First-principles data

r2SCAN meta-GGA run on TaNb5P6 (No. 44), (010) in-plane biaxial strain of +1.2% finished: average DOS within approximately ±0.4 eV of the Fermi level = 0.224 states/eV per atom
WC run on Nb3CS2 (P-3m1), at 12 GPa finished: average DOS within approximately ±0.4 eV of the Fermi level = 0.654 states/eV per atom
RPBE run on WMoTe4 (P21/m), -1.2% uniaxial strain along [010] finished: average DOS within approximately ±0.4 eV of the Fermi level = 0.302 states/eV per atom
DFT (PBE) run on Ti2Al3C4 (No. 194), at the lattice parameters of Zr2Al3C4 finished: average DOS within approximately ±0.4 eV of the Fermi level = 0.190 states/eV per atom
PBE+D3(BJ) run on NbW3S7Se (No. 6), uniaxial strain ∥ [010]: -1.5% (remark: doubtful) finished: average DOS within approximately ±0.4 eV of the Fermi level = 0.237 states/eV per atom
PBE+D3(BJ) run on InBN2 (R3), at 2.5 GPa finished: average DOS within approximately ±0.4 eV of the Fermi level = 0.062 states/eV per atom
PW91 run on Ti6SeS5 (No. 187), (0001) in-plane biaxial strain of +0.75% finished: average DOS within approximately ±0.4 eV of the Fermi level = 0.603 states/eV per atom
rSCAN run on L12 Fe3Ga (Pm-3m), spins ferromagnetic finished: average DOS within approximately ±0.4 eV of the Fermi level = 0.444 states/eV per atom, spin polarization near E_F = -44.62 %, maximum local spin moment = 2.540 μ_B; vs expt.: Fe3Ga (Fm-3m): ordered moment 1.5 μB (for Fe, 298 K, site A)
r2SCAN+rVV10 run on Ti3C2Si (P63/mmc) finished: average DOS within approximately ±0.4 eV of the Fermi level = 0.300 states/eV per atom
PBE+D3(BJ) run on ordered TaW0.5Mo0.5S4 (No. 8) finished: average DOS within approximately ±0.4 eV of the Fermi level = 0.411 states/eV per atom
DFT-LDA run on TiMoN2 (No. 174), uniaxial strain ∥ [11-20]: -1% (remark: doubtful) finished: average DOS within approximately ±0.4 eV of the Fermi level = 0.239 states/eV per atom
r2SCAN meta-GGA run on TiMn4Al8 (No. 139), shear strain of +6.75% between the [110] and [001] directions finished: average DOS within approximately ±0.4 eV of the Fermi level = 0.617 states/eV per atom